First-principles data

When SiH2CH3 adsorbed on a Co/Si-terminated CoSi(100) slab already carrying 0.6 iPr-dad per nm² (1.56 nm² cell, iPr-dad: 1,4-diisopropyl-1,4-diazabutadiene) is calculated with optB88-vdW//rev-vdW-DF2 (remark: the same calculation in rev-vdW-DF2 missed its lab check on clean surfaces), the formation energy w.r.t. CH4(g) + SiH4(g) + H2(g) is -1.03 eV.